{"compound": "AlN", "space_group": "#186", "system": "ordered alloy formed by replacing 1 out of every 6 Al atoms with Y, wurtzite structure, neutral Al5YN6 cell of symmetry P31m, in tension along [0001], other stresses relaxed", "method": "DFT-PBEsol", "remark": "not checked against measurements; earlier instabilities weren't tested", "ideal tensile strength σ_ideal at the first Cauchy stress maximum [GPa]": 31.9, "nominal tensile strain at the stress maximum [%]": 15.6, "Δσ_ideal/σ_ideal(pure host) [%]": -22.3}
{"compound": "Al", "space_group": "#225", "system": "in tension along [211], other stresses relaxed", "method": "DFT (r2SCAN)", "remark": "this method missed its lab check; in r2SCAN an instability sets in before the peak", "ideal tensile strength σ_ideal at the first Cauchy stress maximum [GPa]": 9.45, "σ_ideal/E": 0.081}
{"compound": "GaAs", "space_group": "#216", "system": "in tension along [111], other stresses relaxed", "method": "RPBE", "remark": "the same calculation in r2SCAN missed its lab check", "ideal tensile strength σ_ideal at the first Cauchy stress maximum [GPa]": 9.56}
{"compound": "GaN", "space_group": "#186", "system": "ordered alloy formed by replacing 1 out of every 8 N atoms with Si, wurtzite structure, neutral Ga8N7Si cell of symmetry P3m1, in tension along [0001], other stresses relaxed", "method": "DFT-PBEsol", "remark": "not checked against measurements; earlier instabilities weren't tested", "ideal tensile strength σ_ideal at the first Cauchy stress maximum [GPa]": 21.3, "nominal tensile strain at the stress maximum [%]": 10, "Δσ_ideal/σ_ideal(pure host) [%]": -36.6}
{"compound": "the Σ5 (210)[001] symmetric tilt grain boundary in fcc Cu", "system": "pulled along its normal at 0 K with the lateral lattice held, 30-site bicrystal 3.6 Å across at its narrowest with boundaries 12 Å apart, 450 eV cutoff", "method": "DFT-PBEsol", "remark": "not checked against measurements; usually a few % past an instability", "ideal tensile strength (maximum normal stress) [GPa]": 21.4}
{"compound": "Si", "space_group": "#227", "system": "under a constant hydrostatic tension of 2 GPa, in tension along [111], other stresses relaxed, stress and strain counted from the hydrostatic state", "method": "DFT-PBEsol", "remark": "not checked against measurements", "ideal tensile strength σ_ideal at the first Cauchy stress maximum [GPa]": 18.1, "nominal tensile strain at the stress maximum [%]": 17.5}
{"compound": "Σ9 (114)[1-10] symmetric tilt grain boundary in bcc Mo", "system": "pulled along its normal at 0 K with the lateral lattice held, 36-site bicrystal 4.5 Å across at its narrowest with boundaries 14 Å apart, 450 eV cutoff", "method": "DFT (r2SCAN)", "remark": "not checked against measurements; usually a few % past an instability", "ideal tensile strength (maximum normal stress) [GPa]": 27.4}
{"compound": "Ir", "space_group": "#225", "system": "in tension along [110], other stresses relaxed", "method": "DFT-PBEsol", "remark": "the same calculation in r2SCAN missed its lab check; in r2SCAN an instability sets in before the peak", "ideal tensile strength σ_ideal at the first Cauchy stress maximum [GPa]": 31.5}
{"compound": "BAs", "space_group": "F-43m", "system": "in tension along [110], other stresses relaxed", "method": "RPBE", "remark": "the same calculation in r2SCAN missed its lab check", "ideal tensile strength σ_ideal at the first Cauchy stress maximum [GPa]": 29.7}
{"compound": "interstitial O at the Σ7 (321)[-111] symmetric tilt grain boundary in bcc W", "system": "one O atom per 0.38 nm² of boundary, pulled along its normal at 0 K with the lateral lattice held, 60-site bicrystal 5.5 Å across at its narrowest with boundaries 13 Å apart", "method": "RPBE", "remark": "not checked against measurements; usually a few % past an instability", "ideal tensile strength (maximum normal stress) [GPa]": 24.4}
{"compound": "LiNbO3", "space_group": "R3c", "system": "LiNbO3-type structure, in tension along [10-10], other stresses relaxed", "method": "DFT-PBEsol", "remark": "the same calculation in r2SCAN missed its lab check; the functionals may not fail in the same way", "ideal tensile strength σ_ideal at the first Cauchy stress maximum [GPa]": 9.83}
{"compound": "C", "space_group": "Fd-3m", "system": "in tension along [100], other stresses relaxed", "method": "DFT (r2SCAN)", "remark": "this method missed its lab check", "ideal tensile strength σ_ideal at the first Cauchy stress maximum [GPa]": 214.0, "σ_ideal/E": 0.196}